The (110) surface of Na2BiSbSe4 [C2] was studied in r²SCAN, where its specific surface energy equals 0.22 J/m^2.

LiZnTiVN4 [Pc] was studied in r²SCAN, where its V/N equals 11.5 Å^3/atom.

Within HSE06, on the structure from r2SCAN+U, of the electrons alone, at long wavelengths, FeTi6SbO16 [P2] is found to have a birefringence of 0.114 and an index of refraction (n) of 2.366.

Cu3Sc2AlO6 [P63/mcm] was studied in r2SCAN+U, where its V/N equals 11.8 Å^3/atom.

Au3TaTe4(100) [P-43m] was studied in r2SCAN+rVV10, where its VBM depth below vacuum equals 4.53 eV.

MgCdS2 [P3m1] (temperature: 300) was studied in r2SCAN+rVV10, where its κL (avg., isotopically pure, 300 K, r2SCAN-BTE) equals 8.33 W m-1 K-1, its 4ph scattering rate Γ_4ph normalised by the total rate for heat-carrying modes at 300 K (BTE with r2SCAN force constants) equals 19.9 % and its cutoff MFP giving half of the total lattice thermal conductivity at 300 K by the BTE with the r2SCAN meta-GGA equals 31.7 nm.

BiMnPtO5 [Pbam] (temperature: 300) was studied in Boltzmann equation in r2SCAN, where its ⟨Γ/ω⟩ (phonon BTE, r2SCAN, 300 K) equals 1.89 % and its proportion of κL due to wave-like phonon tunnelling at 300 K (Boltzmann equation, r2SCAN) equals 10.62 %.

Within phonons at Γ and the response to a field (r2SCAN), BeZnSb4 [P41] (temperature: 600, bands: hse06, carriers: electrons, doping: 19) is found to have a static dielectric constant used in AMSET of 12.9 and an effective polar phonon frequency in energy units of 19 meV.

Within r2SCAN+U, VWO4 [Pc] is found to have a net magnetization of 0.50 μ_B/atom.

Within Boltzmann equation in the hybrid HSE06, MgVO3 [Cmcm] (remark: without scattering by spins) is found to have a ratio of κL along the most conductive direction to that along the least conductive at 300 K (Boltzmann transport, HSE06) of 1.31, a smallest principal value of the HSE06 BTE lattice thermal conductivity tensor at 300 K of 12.79 W m-1 K-1 and a directionally averaged HSE06 κL at 300 K of 15.2 W m-1 K-1.

Zr3Ti2NbO [Fd-3m] was studied in r²SCAN, where its net magnetization equals 0.05 μ_B/atom.

beta-AgI was studied in optB86b-vdW, where its density ρ equals 5.59 g cm⁻³ and its energy above the convex hull of competing phases equals 18 meV per atom. When AgI (P63mc) is measured, the density is 5.67 g/cm³ (β, wurtzite).